Computed values

formula  space group  system  functional  result  experimental value
WSeBr4  Cm  -  HSE06 hybrid DFT  calculated VBM–CBM gap 1.2 eV  -
GaTe₄(NH₂)  P1  -  HSE06+D3  calculated smallest direct gap 0.97 eV; mass density 5.57 g/cm³; decomposition energy (negative if stable) 21 meV/atom  -
LiScO₂ (lithium scandium oxide)  I4₁/amd  -  r2SCAN meta-GGA  total (electronic + ionic) dielectric constant 23  -
Hg₂Cd intermetallic  I4/mmm  -  r²SCAN+rVV10  width of the photon-energy range with indefinite permittivity 0.00 eV; C* (CIE L*C*h) 6; lightness L* 90; a* 4; yellowness (b*) 5; smallest principal plasma frequency ħω_p 7.64 eV  -
Li₃PdH₃ (lithium palladium hydride)  P4/nmm  -  r2SCAN meta-GGA  electron-phonon resistivity at 300 K 15 micro-ohm cm  -
YBiI6  R3  -  r2SCAN meta-GGA  formation enthalpy -1.1 eV atom⁻¹  -
NaLi2Sb  R3m  -  r2SCAN meta-GGA  average volume per atom 20 A^3/atom  -
LuGaSeS  R3m  -  r2SCAN meta-GGA  calculated Kane energy EP of the lowest direct interband transition 1.18 eV  -
Ca₂GaSi₃ (calcium gallium silicide)  P3m1  -  r²SCAN+rVV10  calculated VBM–CBM gap 0.0 eV  -
Sm₄O₄Se₃  Amm2  -  r2SCAN meta-GGA  mass density 7.07 g/cm³; decomposition energy (negative if stable) -14 meV/atom  Sm4O4Se3 (phase not stated): density = 7.22 g/cm³ (X-ray density)
LaMgIn intermetallic  P6̄2m  -  r2SCAN meta-GGA  total magnetic moment per atom 0.0 μB/atom  -
RbAu₃Se₂ (rubidium gold selenide)  P3̄m1  -  HSE06, on the structure from r²SCAN+rVV10, of the electrons alone, at long wavelengths  birefringence Δn calculated with HSE06 0.297; n (HSE06) 2.463  -
Sb₃O₄Cl  P2/c  -  r²SCAN+rVV10  total magnetic moment per atom 0.0 μB/atom  -
PbI₂ (lead iodide)  P6₃/mmc  carriers: electrons  a model fitted to full electron-phonon transport (PBEsol, on bands fitted to HSE06's, with spin-orbit coupling)  maximum n-type power factor (direction-averaged, from a model fitted to full matrix elements) 2.8 μW/(cm K²)  -
Li2PdPtH2  P4/mmm  -  r2SCAN meta-GGA  electron-phonon resistivity at 300 K 3 micro-ohm cm  -
TaO(AsO4)  P21/c  -  r2SCAN meta-GGA  total magnetic moment per atom 0.0 μB/atom  -
ordered KBr₀.₅Cl₂.₅  P2₁/m  -  r²SCAN+rVV10  mass density 2.57 g/cm³; decomposition energy (negative if stable) -4 meV/atom; atomization energy per atom 2.51 eV atom⁻¹  -
GaRhO₃ (gallium rhodium oxide)  P6₃/mmc  temperature: 300, grain: 20  r2SCAN meta-GGA  largest principal value of the r2SCAN BTE lattice thermal conductivity tensor at 300 K 81.45 W/(m·K); lattice thermal conductivity along the least conductive direction at 300 K (BTE, r2SCAN) 32.43 W/(m·K); lattice thermal conductivity anisotropy ratio κ_max/κ_min at 300 K (BTE, r2SCAN) 2.51; isotopically pure average lattice thermal conductivity at 300 K (r2SCAN, BTE) 66.66 W/(m·K); mean relative spectral width of the phonon modes at 300 K from Boltzmann transport theory at the r²SCAN level 0.5 %; wave-like tunneling fraction of the lattice thermal conductivity at 300 K from the Boltzmann transport equation with r2SCAN 0.0 %  -
Li₃ClF₆  Cmmm  -  HSE06 hybrid DFT  average volume per atom 12 A^3/atom  -
SrUO₄ (strontium uranium oxide)  Cmmm  -  r2SCAN meta-GGA  average volume per atom 16 A^3/atom  -
LiIr intermetallic  R3m  -  r2SCAN meta-GGA  formation enthalpy -0.3 eV atom⁻¹  -
Cd₂ZnTeO₆  P2₁/c  -  r2SCAN meta-GGA  mass density 7.37 g/cm³; decomposition energy (negative if stable) 26 meV/atom; atomization energy per atom 3.64 eV atom⁻¹  -
YAuSn intermetallic  P6₃mc  -  r2SCAN meta-GGA  electrical resistivity of a square nanowire 8 nm wide at 300 K (r2SCAN) 153.9 micro-ohm cm  -
Ba2HfSnO6  P4/mmm  -  HSE06 hybrid DFT  calculated smallest direct gap 5.25 eV; calculated fundamental gap including spin–orbit effects 5.16 eV; mass density 7.78 g/cm³; decomposition energy (negative if stable) 5 meV/atom  -